First-principles data

When an ordered monolayer of the phosphonic acid C8H19O3P (R-PO(OH)2 → RPO3* + H2, R = octyl) on clean Ir(111) (molecules packed at 3.93 per nm², 1 to a cell) is calculated with rev-vdW-DF2 (remark: not checked against measurements), the work function of the bare surface is 5.78 eV.
We ran r2SCAN+rVV10 on r2SCAN geometries on cleavage on the (110) plane of CuPd (space group Pm-3m) (cut between atomic planes 2.11 Å apart, with Cu and Pd outermost on both sides) (remark: not checked against measurements) and found that its work of cleavage into two relaxed (1×1) surfaces is 3.89 J/m2, its ideal work of separation W_sep to create two unrelaxed surfaces is 3.91 J/m2 and its maximum traction under rigid separation (estimated at the r2SCAN peak-traction opening) is 25.3 GPa.
When an ordered monolayer of the thiol C4H10S (R-SH → RS* + ½ H2, R = butyl) on clean Al(111) (molecules packed at 4.84 per nm², 1 to a cell) is calculated with optB88-vdW on rev-vdW-DF2 geometries (remark: not checked against measurements; noisy by about 0.05 eV), the work function of the bare surface is 4.26 eV.
When the reaction CoCp2(g) + 2 SiH3CH3(g) → CoSi2(s) + 6 C2H2(g) + 5 H2(g) is calculated with RPBE//rev-vdW-DF2 (remark: this method missed its lab check, putting depositions too far uphill), the reaction energy (electronic) is 11.76 eV, the free energy change of the reaction at 200 °C, 1 bar of each gas is 5.52 eV, the free energy change of the reaction at 300 °C, 1 bar of each gas is 4.42 eV and the free energy change of the reaction at 400 °C, 1 bar of each gas is 3.29 eV.
When the S_O-Ca_Hf associate in monoclinic hafnium dioxide (charge +4, at a 3-fold site of O, C1 symmetry, local vibrational mode: the highest of 3, mainly a stretch of O-S) is calculated with HSE06 at r2SCAN's lattice (remark: its lab check passed, but had no case like this; the structure may be metastable in r2SCAN), the mode frequency (harmonic) is 973 cm⁻¹.
When SiH3SiHSiH3(ads) → SiH3SiH(ads) + SiH3(ads) on Mo5Si3(110) with Si termination is calculated with RPBE//rev-vdW-DF2, the activation barrier relative to the adsorbed reactant is 0.42 eV.
We ran r2SCAN+rVV10 on a single Au adatom on W(100) (remark: this method missed its lab check on metal adatoms; the program warned about an electronic state; the slab's magnetism may be an artefact) and found that its adatom binding energy relative to the free atom (negative = bound) is -4.653 eV.
When the reaction Ga* + NH3(g) → Ga(NH3)* at the added Ga atom (originally bonded to 6 F) on GaF3(01-12) plus one GaF3 unit (cell area 2.01 nm²) is calculated with rev-vdW-DF2//r2SCAN+rVV10 (remark: not checked against measurements), the reaction energy of the ligand uptake step is -1.85 eV.